Calculated properties

1. Cr2La2C2N (C2/m, No. 12): r2SCAN meta-GGA highest spin moment in any atom-centred sphere 1.07 Bohr magnetons
2. Zr3FeB7 (Cmcm): r2SCAN meta-GGA highest spin moment in any atom-centred sphere 1.40 Bohr magnetons
3. PbFe2As2O10H2 (C2/m, No. 12): r²SCAN+U highest spin moment in any atom-centred sphere 3.99 Bohr magnetons, min E(other magnetic orders) − min E(altermagnetic orders) -3.5 meV per magnetic atom
4. RuTl2F6 (C2/m, No. 12): r2SCAN meta-GGA highest spin moment in any atom-centred sphere 1.15 Bohr magnetons
5. CrCoO4 (Cmcm, No. 63): r²SCAN+U highest spin moment in any atom-centred sphere 2.58 Bohr magnetons, min E(other magnetic orders) − min E(altermagnetic orders) -1.3 meV per magnetic atom
6. Ni2RaF6 (P-31m, No. 162): r²SCAN+U highest spin moment in any atom-centred sphere 1.75 Bohr magnetons
7. NiGa2TeO6 (C2/c): r²SCAN+U highest spin moment in any atom-centred sphere 1.70 Bohr magnetons
8. CuAg3F6 (P-1, No. 2): r²SCAN+U highest spin moment in any atom-centred sphere 0.83 Bohr magnetons